r²SCAN run on half-Heusler SnNiHf finished: effective mass of the hole polaron = 0.74 m_e
r²SCAN run on Zn2PtO4 (P4322) finished: effective mass of the hole polaron = 9.6 m_e
r2SCAN+rVV10 and r2SCAN run on In3ZnAsSe4 (#1) finished: effective mass of the hole polaron = 0.58 m_e
r²SCAN run on Ca3BCNCl2 (#62) finished: effective mass of the hole polaron = 6.5 m_e
r2SCAN+rVV10 and r2SCAN run on AlGaSe3 (#36) finished: effective mass of the hole polaron = 1.4 m_e
r2SCAN+U run on NiSe2O6 (#14) finished: effective mass of the hole polaron = 4.1 m_e
r²SCAN run on AgScSnS4 (Imma) finished: effective mass of the hole polaron = 0.89 m_e
r²SCAN run on YLa3O6 (#206) finished: effective mass of the hole polaron = 4.2 m_e
r²SCAN run on Zr3Sr2O8 (#12) finished: effective mass of the hole polaron = 12 m_e
r²SCAN run on AlMg2CuSe4 (#121) finished: effective mass of the hole polaron = 2.9 m_e
r2SCAN+rVV10 and r2SCAN run on Au2PdF6 (#2) finished: effective mass of the hole polaron = 8.1 m_e
r²SCAN run on Cu2SiSe3 (#9) finished: effective mass of the hole polaron = 0.53 m_e
r²SCAN run on CaBi4O9 (P2/c) finished: effective mass of the hole polaron = 5.9 m_e
r2SCAN+rVV10 and r2SCAN run on 2H-SnS2 (P-3m1) finished: effective mass of the hole polaron = 1.6 m_e
r²SCAN run on TiGeO4 (I-4m2) finished: effective mass of the hole polaron = 7.0 m_e
r²SCAN run on ScInAs2O8 (#119) finished: effective mass of the hole polaron = 12 m_e